{"formula": "Mg4CaZnCl12", "case": "sheet", "xc": "PBE+D3(BJ)", "ionization energy [eV]": 8.05}